Formula  Symmetry  Functional  Estimated lowest Eu²⁺ 4f→5d absorption energy [eV]
Sr4Lu6O13  P2_1/m  r²SCAN+U ΔSCF, scaled to measurement  1.94